Calculated properties

compound	space group	case	theory	calculated bandgap [eV]
tetragonal ordered Mg0.5Cd0.5GeP2	I-4, tetragonal	fixed MgCdSi2P4 cell	SCAN	1.6